DFT-PBEsol gives ScInN2 in C2/m (+1.5% biaxial strain in the (001) plane) (remark: doubtful) an electron band mass of 0.17 m_0.

DFT-PBEsol predicts that AlNbO4 in P-4m2 (on the lattice of ScNbO4) (remark: doubtful) has an electron band mass of 0.67 m_0.

vdW-DF-cx gives Mn2BiCl in No. 99 (remark: doubtful) a density of states within about 0.4 eV of the Fermi energy of 0.656 states/eV per atom.

DFT-PBE predicts that Al2AsSb in No. 160 has a lowest optical-branch frequency at the BZ center (negative for an imaginary mode) of 59.83 cm^-1.

DFT (LDA) gives β-CoAl a cell volume per atom of 10.9 Å³/atom.

DFT-PBE gives Ga3ScO6 in Cm (on the lattice of Ga3AlO6) an average distance from each atom to its closest neighbor of 1.861 Å and a ⟨d⟩ from the Sc site to its 6 NNs of 2.068 Å.

When YN (cubic, Fm-3m) is measured, the formation enthalpy is -299.2 kJ/mol, or -1.551 eV/atom (298 K). PET-MAD-S 1.6 (machine-learned potential) gives YN in No. 129 a formation enthalpy of -1.49 eV per atom.

rSCAN predicts that In2GaAlN4 in Pm has a cell volume per atom of 13.2 Å³/atom.